## Li6TeO6 (R-3)
HSE06 results
ε_inf: 2.83
RI: 1.68
double refraction: 0.006
R (below E_g): 0.065
electronic dipole polarizability: 11.3 Å³ per formula unit

## Na3VO3S (R3c)
r2SCAN results
remark: signs depend on the cell's orientation
ionic Pockels coefficient r13: 0.20 pm/V
ionic Pockels coefficient r51: 0.02 pm/V
ionic Pockels coefficient r33: 0.65 pm/V
ionic Pockels coefficient r22: 0.12 pm/V